DFT results

Sc<sub>2</sub>Cr<sub>2</sub>CSi<sub>2</sub> (C2/m) by DFT (PBEsol) -> density of states N(E) averaged over approximately E<sub>F</sub> ± 0.2 eV 0.382 states/eV per atom, G<sub>VRH</sub> 82.88 GPa, Young's modulus E in the Hill approximation 211.4 GPa, ν<sub>VRH</sub> 0.275, aggregate compressional wave velocity V<sub>P</sub> 7.726 km/s, transverse acoustic velocity v<sub>T</sub> in polycrystalline form 4.303 km/s
Sc2Al3Ge2 (C2/m), (100) surface, 9.6 Å film by r2SCAN+SOC -> density of states N(E) averaged over approximately E<sub>F</sub> ± 0.2 eV 0.542 states/eV per atom